With r2SCAN with HSE06's opening, we obtain for an a-SiO2/mostly crystalline HfO2 interface with a 50/50 Nb/Sc mixed-oxide layer at 10.9×10¹⁴ cations per cm² (remark: a learned potential made the glass; this method failed its lab check) a computed slab gap of 4.270 eV.
Calculations on the amorphous-SiO2/mostly crystalline HfO2 interface with an oxide layer of Lu and Sc in a 50:50 ratio with r2SCAN with HSE06's opening (remark: a learned potential made the glass) yield a computed slab gap of 4.884 eV.
With r2SCAN with HSE06's opening, we obtain for the LaO_x-layered amorphous SiO2/largely crystalline HfO2 stack at a cation areal density of 3.6×10¹⁴ cm⁻² (remark: a learned potential made the glass; this method failed its lab check) a computed slab gap of 5.023 eV.
Calculations on amorphous SiO2/largely crystalline HfO2 with an oxide layer of 75% Ta and 25% Lu with r2SCAN with HSE06's opening (remark: a learned potential made the glass) yield a computed slab gap of 4.727 eV.
With r2SCAN with HSE06's opening, we obtain for the amorphous-SiO2/mostly crystalline HfO2 interface with an oxide layer of Tl and Al in a 75:25 ratio (remark: a learned potential made the glass) a computed slab gap of 3.914 eV.
Calculations on amorphous SiO2/largely crystalline HfO2 with an oxide layer of 75% Nb and 25% Zr with r2SCAN with HSE06's opening (remark: a learned potential made the glass) yield a computed slab gap of 4.299 eV.
Calculations on the amorphous-SiO2/mostly crystalline HfO2 interface with an oxide layer of In and La in a 75:25 ratio with r2SCAN with HSE06's opening (remark: a learned potential made the glass) yield a computed slab gap of 4.089 eV.
With r2SCAN with HSE06's opening, we obtain for amorphous SiO2/largely crystalline HfO2 with an oxide layer of 50% Tl and 50% Y (remark: a learned potential made the glass) a computed slab gap of 4.160 eV.
Calculations on amorphous SiO2/largely crystalline HfO2 with an oxide layer of 50% Ba and 50% In with r2SCAN with HSE06's opening (remark: a learned potential made the glass) yield a computed slab gap of 4.235 eV.
With r2SCAN with HSE06's opening, we obtain for the amorphous-SiO2/mostly crystalline HfO2 interface with an oxide layer of Ta and Ba in a 75:25 ratio (remark: a learned potential made the glass) a computed slab gap of 4.657 eV.
With r2SCAN with HSE06's opening, we obtain for the amorphous-SiO2/mostly crystalline HfO2 interface with an oxide layer of In and Mo in a 50:50 ratio (remark: a learned potential made the glass) a computed slab gap of 3.318 eV.
Calculations on the amorphous-SiO2/mostly crystalline HfO2 interface with an oxide layer of Al and Sn in a 75:25 ratio with r2SCAN with HSE06's opening (remark: a learned potential made the glass) yield a computed slab gap of 3.981 eV.
With r2SCAN with HSE06's opening, we obtain for the amorphous-SiO2/mostly crystalline HfO2 interface with an oxide layer of Ge and Zr in a 50:50 ratio (remark: a learned potential made the glass) a computed slab gap of 4.981 eV.
With r2SCAN with HSE06's opening, we obtain for the GaO_x-layered amorphous SiO2/largely crystalline HfO2 stack at a cation areal density of 10.9×10¹⁴ cm⁻² (remark: a learned potential made the glass; this method failed its lab check) a computed slab gap of 4.572 eV.
Calculations on the amorphous-SiO2/mostly crystalline HfO2 interface with an oxide layer of Al and Ge in a 75:25 ratio with r2SCAN with HSE06's opening (remark: a learned potential made the glass) yield a computed slab gap of 4.925 eV.
Calculations on the amorphous-SiO2/mostly crystalline HfO2 interface with an oxide layer of B and Sc in a 50:50 ratio with r2SCAN with HSE06's opening (remark: a learned potential made the glass) yield a computed slab gap of 4.979 eV.